According to r²SCAN shifted to the HSE06 gap, SrZnOS (Pca21, orthorhombic) has a photon energy at which the direct absorption coefficient reaches 1 μm⁻¹ of 3.56 eV, a calculated absorption onset energy minus bandgap of 0.06 eV, a photon energy at which the direct absorption coefficient reaches 10 μm⁻¹ of 4.42 eV, an α at 589 nm (direct transitions only) of 0.00 per μm and an ideal solar cell efficiency η (thickness L = 0.5 μm, direct absorption) of 1.1 %. According to r²SCAN+rVV10 shifted to the HSE06 gap, C10H10N4O2S2 (P-1, triclinic) has a photon energy at which the direct absorption coefficient reaches 1 μm⁻¹ of 4.13 eV, a calculated absorption onset energy minus bandgap of 0.18 eV, a photon energy at which the direct absorption coefficient reaches 10 μm⁻¹ of 4.74 eV, an α at 589 nm (direct transitions only) of 0.00 per μm and an ideal solar cell efficiency η (thickness L = 0.5 μm, direct absorption) of 0.0 %. At the r²SCAN+rVV10 shifted to the HSE06 gap level, RbPmSe2 (R-3m, rhombohedral) (remark: 4f levels left out) shows a photon energy at which the direct absorption coefficient reaches 1 μm⁻¹ of 3.30 eV, a calculated absorption onset energy minus bandgap of 0.65 eV, a photon energy at which the direct absorption coefficient reaches 10 μm⁻¹ of 3.39 eV, an α at 589 nm (direct transitions only) of 0.00 per μm and an ideal solar cell efficiency η (thickness L = 0.5 μm, direct absorption) of 1.7 %. At the r²SCAN shifted to the HSE06 gap level, LiBC2O4F2 (Cmcm, orthorhombic) shows a photon energy at which the direct absorption coefficient reaches 1 μm⁻¹ of 5.77 eV, a calculated absorption onset energy minus bandgap of 0.18 eV, a photon energy at which the direct absorption coefficient reaches 10 μm⁻¹ of 6.76 eV, an α at 589 nm (direct transitions only) of 0.00 per μm and an ideal solar cell efficiency η (thickness L = 0.5 μm, direct absorption) of 0.0 %. According to r²SCAN shifted to the HSE06 gap, Ho3ScO6 (R-3) (remark: 4f levels left out) has a photon energy at which the direct absorption coefficient reaches 1 μm⁻¹ of 6.15 eV, a calculated absorption onset energy minus bandgap of 0.06 eV, a photon energy at which the direct absorption coefficient reaches 10 μm⁻¹ of 6.65 eV, an α at 589 nm (direct transitions only) of 0.00 per μm and an ideal solar cell efficiency η (thickness L = 0.5 μm, direct absorption) of 0.0 %. According to r²SCAN shifted to the HSE06 gap, SrSnO3 (Cmcm) has a photon energy at which the direct absorption coefficient reaches 1 μm⁻¹ of 4.16 eV, a calculated absorption onset energy minus bandgap of 0.03 eV, a photon energy at which the direct absorption coefficient reaches 10 μm⁻¹ of 5.19 eV, an α at 589 nm (direct transitions only) of 0.00 per μm and an ideal solar cell efficiency η (thickness L = 0.5 μm, direct absorption) of 0.0 %. At the r²SCAN shifted to the HSE06 gap level, TlRh(CO3)2 (R-3, rhombohedral) shows a photon energy at which the direct absorption coefficient reaches 1 μm⁻¹ of 3.77 eV, a calculated absorption onset energy minus bandgap of 0.20 eV, a photon energy at which the direct absorption coefficient reaches 10 μm⁻¹ of 4.05 eV, an α at 589 nm (direct transitions only) of 0.00 per μm and an ideal solar cell efficiency η (thickness L = 0.5 μm, direct absorption) of 0.4 %. At the r²SCAN shifted to the HSE06 gap level, Er4(Te4O10)(SO4)4 (P-1) (remark: 4f levels left out) shows a photon energy at which the direct absorption coefficient reaches 1 μm⁻¹ of 5.28 eV, a calculated absorption onset energy minus bandgap of 0.11 eV, a photon energy at which the direct absorption coefficient reaches 10 μm⁻¹ of 5.43 eV, an α at 589 nm (direct transitions only) of 0.00 per μm and an ideal solar cell efficiency η (thickness L = 0.5 μm, direct absorption) of 0.0 %. According to r²SCAN shifted to the HSE06 gap, K2NiF4-type Rb2ZnF4 has a photon energy at which the direct absorption coefficient reaches 1 μm⁻¹ of 7.97 eV, a calculated absorption onset energy minus bandgap of 1.17 eV, a photon energy at which the direct absorption coefficient reaches 10 μm⁻¹ of 8.47 eV, an α at 589 nm (direct transitions only) of 0.00 per μm and an ideal solar cell efficiency η (thickness L = 0.5 μm, direct absorption) of 0.0 %. According to r²SCAN shifted to the HSE06 gap, SrCaCdO2Cl2 (Cm, monoclinic) has a photon energy at which the direct absorption coefficient reaches 1 μm⁻¹ of 5.05 eV, a calculated absorption onset energy minus bandgap of 0.31 eV, a photon energy at which the direct absorption coefficient reaches 10 μm⁻¹ of 5.78 eV, an α at 589 nm (direct transitions only) of 0.00 per μm and an ideal solar cell efficiency η (thickness L = 0.5 μm, direct absorption) of 0.0 %. According to r²SCAN shifted to the HSE06 gap + spin-orbit coupling, Li3Tl2I5 (C2/m, monoclinic) has a photon energy at which the direct absorption coefficient reaches 1 μm⁻¹ of 3.33 eV, a calculated absorption onset energy minus bandgap of 0.16 eV, a photon energy at which the direct absorption coefficient reaches 10 μm⁻¹ of 3.75 eV, an α at 589 nm (direct transitions only) of 0.00 per μm and an ideal solar cell efficiency η (thickness L = 0.5 μm, direct absorption) of 2.0 %. According to r²SCAN+rVV10 shifted to the HSE06 gap, ScH2Cl3 (P63/mmc, hexagonal) has a photon energy at which the direct absorption coefficient reaches 1 μm⁻¹ of 4.37 eV, a calculated absorption onset energy minus bandgap of 0.43 eV, a photon energy at which the direct absorption coefficient reaches 10 μm⁻¹ of 4.83 eV, an α at 589 nm (direct transitions only) of 0.00 per μm and an ideal solar cell efficiency η (thickness L = 0.5 μm, direct absorption) of 0.0 %. At the r²SCAN+rVV10 shifted to the HSE06 gap level, C6H6ClN5 (P21, monoclinic) shows a photon energy at which the direct absorption coefficient reaches 1 μm⁻¹ of 3.95 eV, a calculated absorption onset energy minus bandgap of 0.02 eV, a photon energy at which the direct absorption coefficient reaches 10 μm⁻¹ of 4.05 eV, an α at 589 nm (direct transitions only) of 0.00 per μm and an ideal solar cell efficiency η (thickness L = 0.5 μm, direct absorption) of 0.0 %. At the r²SCAN shifted to the HSE06 gap level, Cs2RaNb2O7 (C2/m) shows a photon energy at which the direct absorption coefficient reaches 1 μm⁻¹ of 4.76 eV, a calculated absorption onset energy minus bandgap of 1.10 eV, a photon energy at which the direct absorption coefficient reaches 10 μm⁻¹ of 4.98 eV, an α at 589 nm (direct transitions only) of 0.00 per μm and an ideal solar cell efficiency η (thickness L = 0.5 μm, direct absorption) of 0.0 %. At the r²SCAN+U shifted to the HSE06 gap level, LiFeBO3 (P1, triclinic) shows a photon energy at which the direct absorption coefficient reaches 1 μm⁻¹ of 3.68 eV, a calculated absorption onset energy minus bandgap of 0.34 eV, a photon energy at which the direct absorption coefficient reaches 10 μm⁻¹ of 5.67 eV, an α at 589 nm (direct transitions only) of 0.00 per μm and an ideal solar cell efficiency η (thickness L = 0.5 μm, direct absorption) of 0.8 %. According to r²SCAN shifted to the HSE06 gap, Tm2Te4O11 (C2/c) (remark: 4f levels left out) has a photon energy at which the direct absorption coefficient reaches 1 μm⁻¹ of 4.71 eV, a calculated absorption onset energy minus bandgap of 0.09 eV, a photon energy at which the direct absorption coefficient reaches 10 μm⁻¹ of 4.83 eV, an α at 589 nm (direct transitions only) of 0.00 per μm and an ideal solar cell efficiency η (thickness L = 0.5 μm, direct absorption) of 0.0 %. According to r²SCAN+U shifted to the HSE06 gap, AgFeF4 (Cmcm, orthorhombic) has a photon energy at which the direct absorption coefficient reaches 1 μm⁻¹ of 3.49 eV, a calculated absorption onset energy minus bandgap of 0.14 eV, a photon energy at which the direct absorption coefficient reaches 10 μm⁻¹ of 3.59 eV, an α at 589 nm (direct transitions only) of 0.00 per μm and an ideal solar cell efficiency η (thickness L = 0.5 μm, direct absorption) of 1.3 %. According to r²SCAN+U+rVV10 shifted to the HSE06 gap, K3AgCo2Br8 (P-3m1) has a photon energy at which the direct absorption coefficient reaches 1 μm⁻¹ of 3.88 eV, a calculated absorption onset energy minus bandgap of 0.42 eV, a photon energy at which the direct absorption coefficient reaches 10 μm⁻¹ of 4.21 eV, an α at 589 nm (direct transitions only) of 0.00 per μm and an ideal solar cell efficiency η (thickness L = 0.5 μm, direct absorption) of 0.4 %. At the r²SCAN shifted to the HSE06 gap level, Li2Ti2O5 (C2/m, monoclinic) shows a photon energy at which the direct absorption coefficient reaches 1 μm⁻¹ of 5.08 eV, a calculated absorption onset energy minus bandgap of 0.04 eV, a photon energy at which the direct absorption coefficient reaches 10 μm⁻¹ of 5.36 eV, an α at 589 nm (direct transitions only) of 0.00 per μm and an ideal solar cell efficiency η (thickness L = 0.5 μm, direct absorption) of 0.0 %. According to r²SCAN+rVV10 shifted to the HSE06 gap, Rb2TiBr2Cl4 (I4/mmm, tetragonal) has a photon energy at which the direct absorption coefficient reaches 1 μm⁻¹ of 3.11 eV, a calculated absorption onset energy minus bandgap of 0.16 eV, a photon energy at which the direct absorption coefficient reaches 10 μm⁻¹ of 3.34 eV, an α at 589 nm (direct transitions only) of 0.00 per μm and an ideal solar cell efficiency η (thickness L = 0.5 μm, direct absorption) of 3.6 %. According to r²SCAN+rVV10 shifted to the HSE06 gap, C4H7NO2S (P212121) has a photon energy at which the direct absorption coefficient reaches 1 μm⁻¹ of 5.93 eV, a calculated absorption onset energy minus bandgap of 0.08 eV, a photon energy at which the direct absorption coefficient reaches 10 μm⁻¹ of 6.64 eV, an α at 589 nm (direct transitions only) of 0.00 per μm and an ideal solar cell efficiency η (thickness L = 0.5 μm, direct absorption) of 0.0 %. According to r²SCAN shifted to the HSE06 gap, KTlCdF4 (I4mm, tetragonal) has a photon energy at which the direct absorption coefficient reaches 1 μm⁻¹ of 5.16 eV, a calculated absorption onset energy minus bandgap of 0.00 eV, a photon energy at which the direct absorption coefficient reaches 10 μm⁻¹ of 5.18 eV, an α at 589 nm (direct transitions only) of 0.00 per μm and an ideal solar cell efficiency η (thickness L = 0.5 μm, direct absorption) of 0.0 %. According to r²SCAN+rVV10 shifted to the HSE06 gap, C16H11BrN2O3 (P-1, triclinic) has a photon energy at which the direct absorption coefficient reaches 1 μm⁻¹ of 2.92 eV, a calculated absorption onset energy minus bandgap of 0.08 eV, a photon energy at which the direct absorption coefficient reaches 10 μm⁻¹ of 3.02 eV, an α at 589 nm (direct transitions only) of 0.00 per μm and an ideal solar cell efficiency η (thickness L = 0.5 μm, direct absorption) of 5.2 %. According to r²SCAN shifted to the HSE06 gap, Na3Sr2PaO6 (C2/m, monoclinic) has a photon energy at which the direct absorption coefficient reaches 1 μm⁻¹ of 5.44 eV, a calculated absorption onset energy minus bandgap of 0.09 eV, a photon energy at which the direct absorption coefficient reaches 10 μm⁻¹ of 6.36 eV, an α at 589 nm (direct transitions only) of 0.00 per μm and an ideal solar cell efficiency η (thickness L = 0.5 μm, direct absorption) of 0.0 %.